Computed values

Within r2SCAN meta-GGA, an In atom (neighbours O at 2.08, 2.13, 2.15, 2.18 and 2.21 Å; H at 1.89 Å; nearest metal Zn at 3.13 Å; 1.89 Å from the defect) at an O vacancy with one H 4.1 Å away (charge +1; as H on metal; the missing O was bonded to 4 In; the metals nearest to the vacant site are In at 2.2 Å, In at 2.3 Å, In at 2.5 Å, In at 2.7 Å and Zn at 2.9 Å) in amorphous In-Zn mixed oxide with a molar In-to-Zn ratio of 5:1 (remark: such values missed their lab check, which had only other elements; a learned potential made the glass) is found to have a ¹¹⁵In NQCC (C_Q) of 145 MHz and an electric field gradient asymmetry parameter of 0.63.